Simulation summary

Compound  Case  Method  Remark  Core-level N 1s binding-energy shift (relative to N bonded to 2 C and Hf in gaseous Hf(NMe2)4) [eV]
bare m-HfO<sub>2</sub>(-111) surface  N atom (in C2H6N; bonded to 2 C, and to Hf of the surface; N-C 1.47 Å, N-surface Hf 2.14 Å) of the adsorbed product of the step Hf(NMe2)3* → Hf(NMe2)2* + NMe2* (earlier: Hf(NMe2)4 dissociates at its bond to NMe2), coverage 0.76 per nm²  PBEsol ΔSCF on r²SCAN+rVV10 geometries  not checked against measurements; the product may have lower forms  0.03